DFT results

[BEEF-vdW] MgZr3N in Pm-3m: density of states within about 0.4 eV of the Fermi level = 0.594 states/eV per atom